First-principles data

formula; symmetry; system; theory; remark; result
silicon (100) surface in the 2×1 reconstruction with one chlorine atom at each end of every dimer; -; etch step (*Si)2(*SiCl)SiCl + H2O(g) + H2O(g) → (*Si)2(*SiCl)Si(OH) + HCl(g) + H2O(g) (H2O replacing Cl, with a second H2O as the proton's relay), 1.18 nm² supercell; r2SCAN+rVV10; -; r(Si–O) (newly formed bond, product) 1.64 angstrom
TiSi2 (titanium disilicide); Cmcm; jump of one matrix silicon atom into an adjacent vacant silicon site, migration path of length 3.13 Å and fractional vector [0.5, -0.19, 0], initial site Si 4c with closest neighbor Si at 2.38 Å, final site Si 4c with closest neighbor Si at 2.51 Å; PBEsol; not checked against measurements; "activation barrier for the jump 1.55 eV; saddle-point energy relative to the final state of the forward jump 1.71 eV"
one H2O molecule on free-standing monolayer 1H-WSe2 with two Se vacancies, one in each face and as close as they can be; -; in its physisorption well; r2SCAN+rVV10; the molecule can also react with the sheet; "out-of-plane distance of the mass center from the middle plane of the sheet 3.63 angstrom; radial distance of the mass center from the surface normal through the defect center 0.13 angstrom; angle between the line from the molecule's O to the mean of its H and the normal that points away from the sheet 117 degrees; q_Bader(molecule) -0.05 e; min. r(H_mol···W_sheet) 3.15 angstrom; longest O-H bond length in the molecule 0.972 Å"
the gas-phase reaction C6H5NH2 + cyclo[NHSiH2NHSiH2] → C6H5NHSiH2NHSiH2NH2; -; "second reactant: a molecular model of a silazane ring of two Si; surface modeled: silicon nitride"; ωB97X-D3(BJ); a structure keeps a stray imaginary mode; "entropy change from separated reactants to the transition state on the singlet potential energy surface at 298 K and 1 bar -179.0 J/(mol K); ΔZPE‡ (singlet, relative to separated reactants) -1.6 kJ/mol"
polar dissociation of an isolated Zn(SiH3)2 molecule to Zn(SiH3)⁺ and SiH3⁻ by electron impact; -; -; ωB97M-V//ωB97X-D3(BJ); not checked against measurements; thermodynamic energy threshold E_thr at 0 K 8.23 eV
amorphous In-Zn-O with In:Zn = 1:1; -; "O atom (bonded to 3 In and 1 Zn; 2.77 Å from the defect) at an O vacancy holding two H (charge 0; as two H on metals; the missing O was bonded to 2 In and 1 Zn; nearest metals Zn at 1.9 Å, In at 2.0 Å, In at 2.1 Å, In at 3.1 Å and In at 3.4 Å)"; r²SCAN; "such values missed their lab check; a learned potential made the glass; includes a lasting rearrangement of the glass"; "¹⁷O NMR quadrupolar coupling parameter C_Q -2.18 MHz; EFG asymmetry parameter η 0.49"
Al(C2H5)I2 adspecies on the Al termination of CuAl2(001) (theta phase); -; -; r2SCAN+rVV10//rev-vdW-DF2; the same calculation in rev-vdW-DF2 missed its lab check; "adsorption energy, with more negative values meaning stronger binding -1.96 eV; formation energy taking Al(s), CH4(g), HI(g) and H2(g) as the reference states -2.42 eV"
gaseous MnH(CO)3; -; name: tricarbonylhydridomanganese; B2GP-PLYP-D3(BJ)//ωB97X-D3(BJ); "not checked against measurements; spin-contaminated"; vertical electron detachment energy of the anion 1.70 eV
one Ta atom on free-standing monolayer 1H-TaS2 with one Ta vacancy; -; landing site, 47 atoms in the sheet supercell; rev-vdW-DF2; -; work function of the face carrying the atom 6.11 eV
monoclinic HfO2; P21/c; La on Hf's site next to a vacancy of O, charge 0, spin 1/2, on the O site with 3 Hf at a mean 2.08 Å, about C1 symmetry, nucleus: Hf with 7 O at 2.03 to 2.26 Å, 3.52 Å from the atom with the most spin; DD-PBE0 on HSE06 geometries; "hardly checked against measurements for such a metal; the orbital term is left out, and may be large; the isotropic part lacks core polarization"; "A_iso(¹⁷⁷Hf) 14.2 MHz; axial hyperfine constant b of hafnium-177 with A∥ = a + 2b 0.64 MHz"
transformation of HF plus Si(OH)(SiH3)2(OSiH3) into SiF(OH)(SiH3)(OSiH3) plus SiH4 under aqueous conditions; -; 1 M in pure H2O, no dissociation, no explicit solvent waters; PBE0-D3(BJ)/SMD//B3LYP-D4; "checked against only a few measurements; the continuum hydrates HF too weakly"; reaction Gibbs energy ΔrG at 25 °C -139.6 kJ/mol
amorphous InGaZnO4 with 6.9 OH per nm²; -; "F atom (no bond to the surface; accepting an H bond from O) of reacted NF3 (split into FNO (with O from the slab, with no bond to the surface), F (on Ga and Zn) and F (on Ga)), coverage 0.86 per nm²"; HSE06 ΔSCF on r2SCAN+rVV10 geometries; "not checked against measurements; one small patch, and a learned potential made the glass; the surface is metastable, as it has a lower form; other products may be lower; less sure, as electrons probably drifted into a level that the hole pulls down"; F 1s core-level shift with respect to N-bound F in gaseous NF3 -5.75 eV